DFT results

Formula  Symmetry  Case  Functional  Remark  Surface energy [J/m²]
(001) BaIrO5 surface  P-1  13.2 Å thick film  HSE12s  doubtful: it includes the strain energy of another functional's geometry  0.3
(100) LiBa2AlS4 surface  P21/m  13.7 Å thick film  PET-OMat-S (machine-learned potential)  -  0.5
(110) MgPd5Ag4 surface  P4/mmm  6.7 Å thick film  DFT (r2SCAN)  doubtful: the cells may differ in a second way, such as a distortion that only some of them made, so their differences needn't come from the stated change  1.3
(110) MoFe4 surface  I4/m  4.5 Å thick film  PBEsol+SOC  doubtful  3.1